ordered In₀.₅Ga₀.₅N [P4̄m2, No. 115], temperature: 300, doping: 20 by scattering in proportion to the density of states in r²SCAN with spin-orbit coupling → p-type Seebeck coefficient S (10²⁰ cm⁻³, 300 K, DOS-proportional scattering) 97 μV K⁻¹